Calculated properties

formula  space group  case  method  calculated band gap [eV]
Sr₂Bi₂O₂Te₃(0 1 0) surface  C2/m  6.4 Å thick layer  HSE06 hybrid DFT  0.00
intermetallic ZrMnZn₄  F-43m  -  HSEsol  0.00
In₅PAs₃Sb  Imm2  -  HSE06 hybrid DFT  0.31
TiSnPtS₄Se₂  Cm  -  PBE0  2.13